DFT results

According to PBEsol, Co₄FePt₃ in I4/mmm (ε_biax = +3% in the (001) plane) has a net magnetization of 1.38 Bohr magnetons per atom.
According to rev-vdW-DF2, 1T-chromium diselenide has a net magnetization of 0.73 Bohr magnetons per atom.
At the PBEsol level, barium manganese arsenide (BaMn₂As₂) in I4/mmm (ε_biax = +3% in the (110) plane) shows a net magnetization of 0.00 Bohr magnetons per atom.
According to PBEsol, RhNi in R-3m (on the lattice of CoNi) has a net magnetization of 0.00 Bohr magnetons per atom.
At the PBE level, Cs₂CoP₂ in Cmcm shows a net magnetization of 0.20 Bohr magnetons per atom.
According to PBE, MnCoPd₃Fe₃ in P-4m2 (remark: doubtful) has a net magnetization of 1.88 Bohr magnetons per atom.
According to PBE, CrCdSTe in P3m1 (+0.5% uniaxial strain along [1-100]) has a net magnetization of 0.91 Bohr magnetons per atom.
At the vdW-DF-cx level, Mn₂P₂S₃Se₃ in R3 (ε_biax = +0.5% in the (0001) plane) shows a net magnetization of 0.00 Bohr magnetons per atom.
At the r2SCAN level, Cr₂WMoN₄ in Pmm2 (ε_biax = +0.75% in the (001) plane) shows a net magnetization of 0.46 Bohr magnetons per atom.
According to PBEsol, RhCo in P-6m2 (ε_biax = +1.5% in the (11-20) plane) has a net magnetization of 1.22 Bohr magnetons per atom.
At the PBEsol level, CoPdNi₂ in C2/m (+2% strain along [100], no Poisson relaxation) shows a net magnetization of 0.86 Bohr magnetons per atom.
At the revPBE level, a two-dimensional crystal of FeInO₂Cl₂ shows a net magnetization of 0.82 Bohr magnetons per atom.